With one-shot HSE06 on r2SCAN+rVV10 orbitals and geometries, we obtain for a free-standing (001) film of 6 cation layers cut from polar orthorhombic (Pca21) ZrO2 (polar axis c, 1×2 cell, with 2 × (OH⁻ added on the positive face and H⁺ added on the negative face), doped with 1 Sr for Zr and 1 O vacancy per 53 Å² cell, dopants in the outermost cation layer at the polarization's negative face) (remark: the same calculation in r2SCAN+rVV10 missed its lab check) a segregation energy from the film's middle (negative if favorable) of -1.444 eV per Sr.